Computed values

[r2SCAN] rhombohedral V7Ni6 (No. 166): volume = 12 Å³/atom